| formula | space group | case | method | remark | result |
|---|---|---|---|---|---|
| Langmuir–Hinshelwood reaction between Al(CH₃CH(CH₂)CH₃)3* and RhCl(PF₃)₂* yielding Al(CH₃CH(CH₂)CH₃)3Cl* and Rh(PF₃)₂* on the Al/Rh-terminated RhAl(110) slab | - | - | r2SCAN+rVV10//rev-vdW-DF2 | this method puts whole depositions too far uphill | reaction energy (each species adsorbed separately) -0.45 eV |
| tetragonal germanium oxide | - | substitutional As on the Ge site, charge +1, atom: O with 1 As at 1.83 Å and 2 Ge at 1.91 to 1.97 Å, 1.8 Å from the defect | r²SCAN | - | Bader charge of O (ground state) -1.23 e; change in the Bader charge of O (from the perfect crystal) 0.06 e |
| Al(CH3CH(CH2)CH3)2(CH3O) adsorbed on Al-terminated Al3Ta(110) | - | - | optB88-vdW//rev-vdW-DF2 | the same calculation in rev-vdW-DF2 missed its lab check on binding energies; a bond is so stretched that an adsorbate may be little more than its pieces; some starts fell apart, so it may be short-lived | harmonic free energy of adsorption at 10 Pa (200 °C) -0.91 eV; harmonic free energy of adsorption at 10 Pa (300 °C) -0.60 eV; harmonic free energy of adsorption at 10 Pa (400 °C) -0.30 eV |
| bare (110) face of molybdenum | - | reaction [C6H5O]* + MoCl5 → Cl* + [C6H5O]MoCl4* at a full inhibitor layer of phenol (bound by phenol → C6H5O* + ½ H2; 2.6 per nm²), simulation cell cross-section 1.54 nm² | optB88-vdW//r2SCAN+rVV10 | not checked against measurements; the adsorbed precursor is ionized, so this holds only at about one per cell | activation barrier (from the adsorbed state) 0.91 eV |
| W (tungsten) | No. 229 | ⟨100⟩-type edge dislocation, Burgers vector b = ⟨100⟩, line direction ξ = ⟨011⟩, glide on (011), dipole supercell, d_core–core = 20 Å | GGA-PBEsol | not checked against measurements | lowest change in an atom's Voronoi volume from the bulk (at the core) -5.7 %; highest change in an atom's Voronoi volume from the bulk (at the core) 24.5 % |
| dissociation of ZnH₂ into ZnH and H in the gas phase | - | - | CCSD(T)//ωB97X-D3(BJ) | not checked against measurements | bond dissociation energy at 0 K 3.38 eV |
| the gas-phase dissociative electron attachment e⁻ + MoCl2(OMe) → MoCl2⁻ + OCH3 | - | - | ωB97M-V//ωB97X-D3(BJ) | not checked against measurements | thermochemical threshold energy at 0 K 1.43 eV |
| O vacancy in the vicinity of the a-InGaZn₄O₇/a-Al₂O₃ interface | - | 0.1 Å into the amorphous Al2O3 from interface 1, total charge +2, reaction: H in the O vacancy + H on a nearby anion → the vacancy + H2 | HISS | one path at one site in one model; an end point may not be fully relaxed; more than one step, with one saddle converged; the path dips below its start; not checked against measurements | forward barrier 0.44 eV |
| alpha-quartz silicon dioxide | - | defect pair of substitutional B on the Si site and substitutional Ge on the Si site, charge 0, spin 1/2, about C1 symmetry, nucleus: Si with 4 O at 1.61 to 1.62 Å, 4.35 Å from the atom with the most spin | DD-PBE0 on HSE06 geometries | - | net spin on the atom (in its Voronoi cell) 0.000 electrons |
| gaseous VH3 | - | name: vanadium trihydride | ωB97M-V without VV10//ωB97X-D3(BJ) | - | dipole moment 0.01 D |
| EtNH2 adsorbed on bare Cu(111) | - | coverage 1.14 per nm², intact | rev-vdW-DF2 | - | shortest bond from adsorbate N to surface Cu 2.12 Å |
| RuTi | No. 221 | cobalt impurity atoms dissolved, rich conditions defined by equilibrium with the elemental solids or by vacancy formation energies falling to zero, other intermetallic or compound phases disregarded | r²SCAN | this method missed its lab check; this route is in doubt | equilibrium activation energy of diffusion by Ru vacancies, from its most stable site (Ru-rich) 7.70 eV; equilibrium activation energy of diffusion by Ti vacancies, from its most stable site (Ru-rich) 5.09 eV; equilibrium activation energy of diffusion by Ru vacancies, from its most stable site (Ti-rich) 5.36 eV; equilibrium activation energy of diffusion by Ti vacancies, from its most stable site (Ti-rich) 9.54 eV |
| OH-terminated a-WO₃ (4.1 OH/nm²) as a model for tungsten native oxide | - | reaction C2H5O* → C2H4 + O* + H* at a full inhibitor layer of ethanol (bound by EtOH + OH* → C2H5O* + H2O; 3.4 per nm²), simulation cell cross-section 1.46 nm² | rev-vdW-DF2//r2SCAN+rVV10 | r2SCAN+rVV10 missed its lab check on layers' densities and losses; may be too low, as electrons probably enter the slab's coarsely sampled conduction band; one patch of a glass that a learned potential made | reaction energy (to the adsorbed products) 0.69 eV; reaction energy (to the separated products) 0.97 eV; desorption energy of the gaseous product 0.27 eV |
| reaction Al(CH3CH(CH2)CH3)3* + TiCpCl3* → Al(CH3CH(CH2)CH3)3Cl* + TiCpCl2* on Al-terminated Al3Ti(110) | - | - | r2SCAN+rVV10//rev-vdW-DF2 | the same calculation in rev-vdW-DF2 missed its lab check; may include the slab's own magnetism; only an estimate, as no saddle converged | activation barrier from the separately adsorbed reactants 0.39 eV |
| rutile TiO2 with 1 Al for Ti and 1 F for O in 8 formula units | - | lowest arrangement found, (101) film clamped to the lattice of MoO2, space group P1, the ideal rutile cell's axes | r2SCAN+rVV10 | not checked against measurements; functionals disagree on how polar it is; for one orientation of the dopants; undoped rutile TiO2 comes out much too soft; includes local shifts around the defects | mean polar displacement of Ti along a 0.006 Å; mean polar displacement of Ti along b 0.020 Å; mean polar displacement of Ti along c 0.049 Å |
| CH₃CH₂CH₃ on (131)-oriented C54 TiSi₂ with a mixed Si/Ti terminating layer (crystal axes chosen so that a < b < c) | - | - | rev-vdW-DF2 | - | shortest bond from adsorbate C to surface Ti 2.58 Å; shortest bond from adsorbate H to surface Ti 2.14 Å; C-C bond length within the adsorbate 1.53 Å |
| solid Sb4O6 (SMILES [O]1[Sb]2[O][Sb]3[O][Sb]1[O][Sb]([O]2)[O]3) | - | molecular crystal, space group Fd-3m, 2 formula units per primitive cell | rev-vdW-DF2 | - | mean Sb-O bond length 2.015 Å; shortest intermolecular Sb-O contact 2.88 Å; shortest intermolecular Sb-Sb contact 3.94 Å; shortest intermolecular O-O contact 2.94 Å |
| wurtzite cadmium selenide | No. 186 | substitutional As on the Se site | HSE | this charge state isn't settled | distance from the As atom to its nearest neighbour, Se (charge +3) 2.44 Å; displacement of the As atom from the lattice site (charge +3) 2.29 Å; distance from the As atom to its nearest neighbour, Cd (charge 0) 2.59 Å; displacement of the As atom from the lattice site (charge 0) 0.06 Å |
| β-silicon nitride | - | defect pair of substitutional P on the Si site and H at an interstitial site, charge +1, spin 1/2, about C1 symmetry, nucleus: N with 3 Si at 1.73 to 1.74 Å, 2.41 Å from the atom with the most spin | r2SCAN on HSE06 geometries | this charge is never the stable one; in a test radical the isotropic part was over 25% off the all-electron value | isotropic ¹⁴N hyperfine coupling a 6.41 MHz; axial ¹⁴N hyperfine coupling b (A∥ = a + 2b) 3.15 MHz |
| Ca₃Ir₄Ge₄ | No. 217 | r²SCAN geometry | LAK + Boltzmann transport with a constant mean free path | the same calculation in r2SCAN missed its lab check | apparent carrier density from the size of the mean Hall coefficient at 295 K 2.58 ×10²² cm⁻³; Hall mobility at 295 K per nm of mean free path 0.800 cm²/(V s) |
| Si(100)-(2×1), with one H on each dimer atom | - | etch step (*Si)2(*SiH)Si(CH3) + H2O(g) → (*Si)2Si(CH3)(OH) + *SiH2 (H2O breaking the Si-Si dimer bond), 1.18 nm² cell | transition-state theory on rev-vdW-DF2//r2SCAN+rVV10 | r2SCAN+rVV10 missed its lab check on barriers | log10 of the rate of crossing the barrier in s⁻¹ (from the gas at 1 Torr, per free site, 25 °C) -19.7; log10 of the rate of crossing the barrier in s⁻¹ (from the gas at 1 Torr, per free site, 250 °C) -10.4; log10 of the rate of crossing the barrier in s⁻¹ (from the gas at 1 Torr, per free site, 600 °C) -5.3; log10 of the rate constant of crossing the barrier in s⁻¹ (from the adsorbed state, 25 °C) -13.4; log10 of the rate constant of crossing the barrier in s⁻¹ (from the adsorbed state, 250 °C) -3.3 |
| substitutional F on the O site in amorphous In-Ga-O (In:Ga = 2:1) | - | threefold O site in the pristine host, with Ga at 1.85 Å and In at 2.07 and 2.11 Å | HSE | a learned potential made the glass; not checked against measurements; one site in one model; may include the glass's own relaxation | transition level below conduction band (+1/-1) -1.16 eV |
| fragmentation of adsorbed CHNH₂ into NH₂ and CH adspecies on Si-terminated CoSi₂(111) | - | - | rev-vdW-DF2 | this method missed its lab check | activation barrier from the adsorbed reactant 0.87 eV |
| RuAl(110) (clean surface) | - | Cl atom (in Cl3Hf; bonded to Hf; Cl-Hf 2.38 Å) of reacted HfCl4 (split into Cl3Hf (on Al and Ru) and Cl (on Al and Ru)), adsorbed at a surface density of 1.00 × 10¹⁴ per cm² | PBEsol ΔSCF on r2SCAN+rVV10 geometries | its lab check passed, but had no case like this; other products may be lower | core-level Cl 2p3/2 binding energy (from the Fermi level, calibrated to one measured line) 198.67 eV |
| 4H-silicon carbide | - | substitutional Cr on the Si site, 4H polytype, charge -1, spin 3/2, on the quasi-cubic site of Si, about Cs symmetry, nucleus: C with 3 Si at 1.82 to 1.85 Å and 1 Cr at 2.03 Å, 2.03 Å from the atom with the most spin | PBEsol on HSE06 geometries | - | isotropic ¹³C hyperfine coupling a -9.10 MHz; axial ¹³C hyperfine coupling b (A∥ = a + 2b) 1.42 MHz; net spin on the atom (in its Voronoi cell) 0.026 electrons |
| isolated Zn atom on defective free-standing ML 1T-SnS₂ (one V_S, upper S sublayer) | - | - | RPBE on r2SCAN+rVV10 geometries | not checked against measurements; may not be converged; a trap on the path costs more to leave; from below, a trap on the path costs more to leave | barrier to pass through the sheet from where it lands (from above) 0.55 eV; barrier to pass through the sheet from where it lands (from below) 0.90 eV |
| the gas-phase ion-pair formation e⁻ + YBr2(NH2) → YBr2⁺ + NH2⁻ + e⁻ | - | - | CCSD(T)//ωB97X-D3(BJ) | not checked against measurements | thermochemical threshold energy at 0 K 10.26 eV |
| hydroxylated monoclinic ZrO2(-111), with 4.5 bridging OH per nm² | - | reaction RuCpEt(CO)2 → Ru(C5H5)Et(CO)* + CO (RuCpEt(CO)2 = dicarbonyl(cyclopentadienyl)(ethyl)ruthenium), 1.33 nm² cell | r2SCAN+rVV10 | this method missed its lab check on barriers | activation barrier (from the adsorbed state) 1.98 eV; transition-state energy (relative to the separated reactants) 1.02 eV |
| an isolated pair of neutral Ge and Tl atoms | - | lowest electronic state found, spin-unrestricted | scalar-relativistic r2SCAN | - | expectation value of S² (1.4 Å apart) 0.76; expectation value of S² (1.5 Å apart) 0.76; expectation value of S² (1.6 Å apart) 0.76; expectation value of S² (1.8 Å apart) 0.76; expectation value of S² (2 Å apart) 3.76; expectation value of S² (2.2 Å apart) 3.76 |
| Al in place of Zr at the 180° domain wall on (010) in polar orthorhombic (Pca21) ZrO2 | - | with the tetragonal pattern kept and the polar layers in register, charge -1, defect at (0, 0, 0) of the non-polar parent's cell, one defect per 54 Å² of wall | r2SCAN on r2SCAN+rVV10 geometries | not checked against measurements; the wall slides freely from some places; uncorrected for its images' field, which can attract the wall | binding energy to the wall (positive if they attract) 0.433 eV |
| suspended 5-cation-layer-thick membrane cut parallel to the (011) plane of polar orthorhombic HfO₂ (Pmn2_1) | - | indexed using lattice constants 3.4 × 5.1 × 3.8 Å, F⁻ addition at the (+) surface and O-to-F exchange at the (−) surface, 1 of each per lateral cell of 43 Å² | r2SCAN+rVV10 | not checked against measurements; it may have no barrier to the lower form; only metastable | polar displacement in the film's middle as a share of the bulk's (along the bulk's direction) 86 %; polar displacement of the cations relative to the anions in the film's middle (in-plane magnitude) 0.168 Å; polar displacement of the cations relative to the anions in the film's middle (toward the positive face) 0.213 Å |
| amorphous InGaZnO4 of low density (5.53 g/cm³) | - | O atom (neighbours In at 2.15 Å (which has 6 O), In at 2.18 Å (5 O), In at 2.21 Å (5 O), In at 2.26 Å (5 O), Zn at 2.47 Å (4 O); 2.55 Å from the defect) at interstitial H (charge -1; as H on metal; nearest metals Zn at 1.7 Å, In at 1.9 Å, Zn at 2.9 Å, In at 2.9 Å and In at 3.4 Å) | HSE06 on r2SCAN geometries | such values missed their lab check; a learned potential made the glass; usually not the lowest form at this charge | quadrupole coupling C_Q of ¹⁷O -0.61 MHz; field-gradient asymmetry η 0.54 |